Simulation summary

crystal & symmetry & case & method & remark & result \\
\hline
amorphous indium zinc oxide (2:1 In:Zn) with one O replaced by N & - & in place of an O atom that was bonded to two Zn (2.07, 2.10 Å) and two In (2.17, 2.32 Å) & DFT-r2SCAN & a learned potential made the glass; not checked against measurements, and a related check on crystals missed; the RPA puts such levels lower in energy; one site in one model; in a larger cell the conduction band may take its electrons & trap depth E$_c$ − E$_t$ (+/-) 0.30 eV \\
Mo & Im-3m, No. 229 & free-standing (100) slab, 2.37 nm thick,, 15-layer slab at 300 K, current in the [011] direction & DFT-r2SCAN & not checked against measurements & width-normalized ballistic conductance at ΔE$_F$ = -0.2 eV 23.4 G₀/nm; width-normalized ballistic conductance at ΔE$_F$ = -0.1 eV 22.8 G₀/nm; width-normalized ballistic conductance at ΔE$_F$ = +0.1 eV 24.8 G₀/nm; width-normalized ballistic conductance at ΔE$_F$ = +0.2 eV 28.1 G₀/nm \\
amorphous InGaZnO$_4$ (a-InGaZnO$_4$) & - & O atom (bonded to 2 In and 1 Zn; to 3 In and 1 Zn without the defect; 2.26 Å from the defect) at interstitial H (charge -1; as a hydroxyl; nearest metals Ga at 2.7 Å, In at 2.8 Å, In at 2.8 Å, Zn at 2.9 Å and In at 2.9 Å) & LAK on r²SCAN geometries & such values missed their lab check; a learned potential made the glass; it may ionize in a larger cell; metals trap two of the electrons, and in HSE06 such forms are almost never as stable as charge +1 & ¹⁷O C_Q 4.19 MHz \\
Bi adatom on porous free-standing graphene lacking one six-atom ring, the 6 dangling-bond edge atoms each capped by one H & - & - & RPBE on r²SCAN+rVV10 geometries & the same calculation in r2SCAN+rVV10 missed its lab check & maximum binding energy over all sites, relative to the free atom (positive = bound) -0.11 eV; saddle-point energy for passing through, measured from the free-atom limit 2.06 eV; energy at the global minimum site vs. adatom on the pristine sheet -0.01 eV; energy difference between the penetration transition state and an adatom on the pristine sheet, positive if the transition state is higher 1.94 eV \\
step in which adsorbed NH$_3$ and adsorbed I react to give adsorbed NH$_2$ and adsorbed HI on Al/Ir-terminated IrAl(110) & - & - & harmonic transition-state theory on rev-vdW-DF2 & this method missed its lab check on barriers & 200 °C forward rate constant per site at unit coverages, log10(k/s⁻¹) -4.7; 300 °C forward rate constant per site at unit coverages, log10(k/s⁻¹) -1.8; 400 °C forward rate constant per site at unit coverages, log10(k/s⁻¹) 0.2; common logarithm of the rate constant of the back reaction in s⁻¹ per site, at 300 °C and unit coverages 11.5 \\
hexagonal BN & - & Ir-for-B substitution (IrB) & r²SCAN+rVV10 with HSE06 band edges & - & upper limit of the stable charge-state range 2 e; minimum stable charge state -3 e \\
amorphous Si$_{40}$C$_{44}$H$_{60}$ (SiC:H, [H] = 42 at.%) & - & reaction Si-CH3 + H2 → Si-H + CH4 of one molecule with one Si-CH3 bond, attack at Si in 4-fold C coordination, breaking a typical 1.86 Å bond to C, which has 3 H and 1 Si nearest neighbors and bond angles of 107°, 113° and 114° with that bond & PBE0-D3(BJ) on r²SCAN+rVV10 geometries & the glass is a bond-switching model & computed E$_{LUMO}$ − E$_{HOMO}$ at Γ for the starting cell without the molecule 4.35 eV; computed Γ-point band gap of the supercell in the pre-reaction complex 4.35 eV; computed E$_g$(Γ) at the transition state 4.29 eV; computed zone-center band gap of the reacted supercell 4.35 eV \\
the gas-phase dissociation BClBr → BBr + Cl & - & - & CCSD(T)//ωB97X-D3(BJ) & not checked against measurements & bond dissociation energy at 0 K 3.40 eV \\
Zr at the Σ9 (221)[1-10] symmetric tilt grain boundary in fcc Cu & - & one solute atom per 0.77 nm² & DFT-r2SCAN & this method missed its lab check & energy change on moving the solute from a substitutional site in bulk Cu to the most stable segregation site -0.75 eV \\
Pca2₁ Hf$_{0.5}$Zr$_{0.5}$O$_2$ with 12.5% Gd on cation sites, compensated by vacancies on 3.12% of O sites & - & (111) growth plane, 0% biaxial strain, disorder represented by a single quasi-random Hf$_{14}$Zr$_{14}$Gd$_4$O$_{62}$ supercell & r²SCAN+rVV10 & - & average volume per cation 34.48 Å3; average polar anion displacement relative to the fluorite structure 0.237 angstrom; average in-plane normal stress, (σ$_1$ + σ$_2$)/2, tension positive 0.6 GPa \\
gas-phase ion-pair formation e⁻ + AlMe2F → AlMe2⁺ + F⁻ + e⁻ & - & - & B2GP-PLYP-D3(BJ)//ωB97X-D3(BJ) & not checked against measurements & thermodynamic threshold (T = 0 K) 9.64 eV \\
anatase TiO$_2$ & - & Zn-for-Ti substitution (ZnTi), charge -2, atom: Ti with 6 O at 1.86 to 2.03 Å, 3.0 Å from the defect & PBEsol ΔSCF on r²SCAN geometries & such values missed their lab check, which had only other elements & E$_B$(Ti 2p) − E$_B$(Ti 2p, perfect crystal) -0.31 eV \\